formula & space group & functional & unit cell dimension a [Å] & unit cell dimension c [Å] & ρ [g/cm³] & ⟨d$_{NN}$⟩ [Å] \\
\hline
Ir$_{2}$CoNiSi$_{2}$ & #156 & r2SCAN & 3.988 & 10.53 & 12.79 & 2.392 \\